Calculated properties

K3SbS4 (I-43m) by PET-MAD-S 1.6 (machine-learned potential) → formation energy per atom -1.09 eV per atom